We ran SevenNet-0 (machine-learned potential) on monoclinic TaNb₄MoC₃ (space group Cm) (remark: without LO-TO splitting) and found that its highest phonon wavenumber at q = 0 (without LO–TO splitting) is 598 cm⁻¹. We ran GFN1-xTB (tight binding) on Ti3HfCN3 (space group P4/mmm) (remark: without LO-TO splitting) and found that its highest phonon wavenumber at q = 0 (without LO–TO splitting) is 683 cm⁻¹. When tetragonal LiGaGeO₄ (space group I-4) is calculated with PBEsol (remark: without LO-TO splitting), the highest phonon wavenumber at q = 0 (without LO–TO splitting) is 781 cm⁻¹. When tetragonal Nb₈Re (space group I4/mmm) is calculated with PBEsol (remark: without LO-TO splitting), the highest phonon wavenumber at q = 0 (without LO–TO splitting) is 219 cm⁻¹. When CdB2GeO6 (space group R-3) is calculated with MACE-MPA-0 (machine-learned potential) (remark: without LO-TO splitting), the highest phonon wavenumber at q = 0 (without LO–TO splitting) is 1174 cm⁻¹. We ran PET-OMat-S (machine-learned potential) on In4AlAs5 (space group Cm) (remark: without LO-TO splitting) and found that its highest phonon wavenumber at q = 0 (without LO–TO splitting) is 321 cm⁻¹. When rhombohedral SnGeIn₄Se₈ (space group R3m) is calculated with MACE-MPA-0 (machine-learned potential) (remark: without LO-TO splitting), the highest phonon wavenumber at q = 0 (without LO–TO splitting) is 155 cm⁻¹. When gamma-ZrH (space group P42/mmc) is calculated with PET-MAD-S 1.6 (machine-learned potential) (remark: without LO-TO splitting), the highest phonon wavenumber at q = 0 (without LO–TO splitting) is 1438 cm⁻¹. When orthorhombic W₂Ru₅Ni (space group Amm2) is calculated with PBEsol (remark: without LO-TO splitting), the highest phonon wavenumber at q = 0 (without LO–TO splitting) is 264 cm⁻¹. When tetragonal Au₂SnSb (space group P4/mmm) is calculated with PBEsol (remark: without LO-TO splitting), the highest phonon wavenumber at q = 0 (without LO–TO splitting) is 134 cm⁻¹. We ran LDA on WRuCoAl (space group Pmmm) (remark: without LO-TO splitting) and found that its highest phonon wavenumber at q = 0 (without LO–TO splitting) is 378 cm⁻¹. When hexagonal Au₂PbGa₂ (space group P6₃/mmc) is calculated with MACE-MPA-0 (machine-learned potential) (remark: without LO-TO splitting), the highest phonon wavenumber at q = 0 (without LO–TO splitting) is 136 cm⁻¹. When Pt4PdNi5 (space group P4/mmm) is calculated with PET-OMat-S (machine-learned potential) (remark: without LO-TO splitting), the highest phonon wavenumber at q = 0 (without LO–TO splitting) is 236 cm⁻¹. We ran AM05 on tetragonal LiAg₂SbSe₄ (space group P-42m) (remark: without LO-TO splitting) and found that its highest phonon wavenumber at q = 0 (without LO–TO splitting) is 367 cm⁻¹. We ran r²SCAN on rhombohedral K₂FeSe₂O₆ (space group R-3m) (remark: without LO-TO splitting) and found that its highest phonon wavenumber at q = 0 (without LO–TO splitting) is 797 cm⁻¹. We ran r²SCAN on Co2CuAl (space group P4/mmm) (remark: doubtful; without LO-TO splitting) and found that its highest phonon wavenumber at q = 0 (without LO–TO splitting) is 357 cm⁻¹. When monoclinic Ca₄SnGeS₆ (space group C2/m) is calculated with PBEsol (remark: without LO-TO splitting), the highest phonon wavenumber at q = 0 (without LO–TO splitting) is 259 cm⁻¹. We ran LDA+U on trigonal RbNiO₆I (space group P312) (remark: without LO-TO splitting) and found that its highest phonon wavenumber at q = 0 (without LO–TO splitting) is 678 cm⁻¹. We ran PET-OMat-S (machine-learned potential) on tetragonal RuCo₄Ga₃ (space group P4/mmm) (remark: without LO-TO splitting) and found that its highest phonon wavenumber at q = 0 (without LO–TO splitting) is 248 cm⁻¹. When hexagonal Mg₄RhPdGe₂ (space group P-6m2) is calculated with PET-OMat-S (machine-learned potential) (remark: without LO-TO splitting), the highest phonon wavenumber at q = 0 (without LO–TO splitting) is 303 cm⁻¹. When monoclinic MgZn₃O₄ (space group Pm) (uniaxial [001] strain of +1.5%) is calculated with PBEsol (remark: without LO-TO splitting), the highest phonon wavenumber at q = 0 (without LO–TO splitting) is 541 cm⁻¹. When monoclinic La₄PtPS₂ (space group P2/m) is calculated with PET-OMat-S (machine-learned potential) (remark: without LO-TO splitting), the highest phonon wavenumber at q = 0 (without LO–TO splitting) is 261 cm⁻¹. When BaZn2Al (space group Cmcm) is calculated with MACE-MPA-0 (machine-learned potential) (remark: without LO-TO splitting), the highest phonon wavenumber at q = 0 (without LO–TO splitting) is 271 cm⁻¹. We ran PBEsol on cubic Ti₃Ge (space group Pm-3n) (remark: without LO-TO splitting) and found that its highest phonon wavenumber at q = 0 (without LO–TO splitting) is 337 cm⁻¹. When Fr2AsOF5 (space group I4mm) is calculated with LDA (remark: without LO-TO splitting), the highest phonon wavenumber at q = 0 (without LO–TO splitting) is 865 cm⁻¹. When monoclinic C₇H₁₀O₅ (space group P2₁) (pressure: 2 GPa) is calculated with PET-MAD-S 1.6+D3(BJ) (machine-learned potential) (remark: without LO-TO splitting), the highest phonon wavenumber at q = 0 (without LO–TO splitting) is 3299 cm⁻¹. We ran PBEsol on monoclinic RbGaP (space group C2/m) (remark: without LO-TO splitting) and found that its highest phonon wavenumber at q = 0 (without LO–TO splitting) is 285 cm⁻¹. We ran EAM (force field) on W2MoCo (space group R-3m) (remark: without LO-TO splitting) and found that its highest phonon wavenumber at q = 0 (without LO–TO splitting) is 232 cm⁻¹. We ran r²SCAN on Cs2HfF4I2 (space group I4/mmm) (remark: without LO-TO splitting) and found that its highest phonon wavenumber at q = 0 (without LO–TO splitting) is 601 cm⁻¹. When trigonal CsGeO₆I (space group P312) is calculated with PBEsol (remark: without LO-TO splitting), the highest phonon wavenumber at q = 0 (without LO–TO splitting) is 681 cm⁻¹. When orthorhombic Au₂CdSiSe₂Te₂ (space group Fmm2) is calculated with PBEsol (remark: without LO-TO splitting), the highest phonon wavenumber at q = 0 (without LO–TO splitting) is 349 cm⁻¹. We ran SevenNet-0 (machine-learned potential) on orthorhombic Sn₃Si₂ (space group Imma) (remark: without LO-TO splitting) and found that its highest phonon wavenumber at q = 0 (without LO–TO splitting) is 406 cm⁻¹.